First-principles data

- theta-CuAl2 (I4/mcm), neutral Al vacancy defect, supercell of 24 atoms: r²SCAN D(E) averaged from about 0.4 eV below to about 0.4 eV above EF 0.342 states/eV per atom
- Mn2BaPAs (I4mm): GGA-PBEsol formation energy per atom -0.72 eV atom⁻¹
- Sn4Pt4Ba3 (I-43m): HISS K0 76 GPa
- FeIn2S4 (iron diindium tetrasulfide) (I-42m): PET-OMat-S (machine-learned potential) second-order elastic constant C44 24.36 GPa, VRH Poisson's ratio 0.266, speed of sound (longitudinal, polycrystalline) 3.716 km s⁻¹, isotropic aggregate VS 2.098 km s⁻¹, elastic-constant Debye temperature TD 237.4 K
- Mg2SeS (P-4m2): RPA@r²SCAN mixing enthalpy with respect to F-43m MgSe and F-43m MgS 10.29 meV/atom
- TaYGe (I4/mmm), Nb-on-Ta substitution, substituted fraction x = 1/10: r²SCAN lattice constant a 4.013 Å, cell parameter along the c axis 15.73 Å, mean distance between the dopant and its 8 nearest neighbours 2.829 Å, volumetric strain based on volume per atom 0.030 %
- Mg2C3 (C2/m), Li substituting for Mg, 1 in 24: GGA-PBEsol calculated widest DOS gap near the Fermi level EF 1.385 eV, calculated E_gap (HOMO-LUMO) 0.000 eV
- MnMg3O4 (Cmmm), Ni-on-Mn substitution, substituted fraction x = 1/8: r²SCAN net magnetic moment of the simulation cell (spin only) 3 μ_B, largest single-site spin moment (m_max) 4.345 μ_B
- Nb5In2 (C2/m), (100) surface, 5.0 Å film: r²SCAN+SOC work function 3.69 eV
- GaY2Te (C2/c), Al-on-Ga substitution, substituted fraction x = 1/10: DFT-LDA (remark: doubtful: it includes the strain energy of another functional's geometry) substitution energy 0.50 eV
- HfTi5In6 (Immm): optB88-vdW D(E) averaged from about 0.4 eV below to about 0.4 eV above EF 0.830 states/eV per atom
- CaSbO4(100) (P-1), 15.4 Å thick: r²SCAN electron affinity (EA) 4.08 eV
- LaKSiS4 (P2_1), Pb-on-K substitution, substituted fraction x = 1/4: HSE (remark: doubtful: it includes the strain energy of another functional's geometry) substitution energy 3.35 eV
- Sn3V2Se10 (C2/m): HSE06+D3(BJ) magnetization M 0.21 μ_B/atom
- Au7Cu2 (P-31m): EAM (force field) modulus of rigidity (Hill average) 33.90 GPa, Young's modulus E in the Hill approximation 95.07 GPa, second-order elastic constant C11 219.1 GPa, second-order elastic constant C12 140.4 GPa, second-order elastic constant C13 127.3 GPa, second-order elastic constant C33 232.5 GPa
- Al7P2As5 (I-4m2): HISS calculated widest DOS gap near the Fermi level EF 2.410 eV, calculated E_gap (HOMO-LUMO) 2.410 eV